According to r²SCAN, Ba2Zn2SbAsF2 in P4mm, #99 (temp. 300 K) (remark: These force constants put the top of the spectrum at 286 cm⁻¹, where frozen waves give 309, so the fit is doubtful) has a frequency at 50% cumulative lattice thermal conductivity of 46 cm⁻¹ and a frequency at 90% cumulative lattice thermal conductivity of 91 cm⁻¹.
According to r²SCAN, Bi7O5F11 in C2, #5 (temp. 300 K) has a frequency at 50% cumulative lattice thermal conductivity of 30 cm⁻¹ and a frequency at 90% cumulative lattice thermal conductivity of 173 cm⁻¹.